Simulation summary

With r2SCAN, we obtain for YSc2SnC (P4/mmm) a Bader partial charge averaged over Y sites of 1.59 e, a Bader partial charge averaged over Sc sites of 1.52 e, a Bader partial charge averaged over Sn sites of -2.23 e and a Bader partial charge averaged over C sites of -2.39 e.
Calculations on NbCo₃Ga₂ (P4/mmm) with r2SCAN yield a magnitude of e²qQ/h at the Ga site of 7.68 MHz and a Ga NQR frequency ν_NQR (highest line) of 3.84 MHz.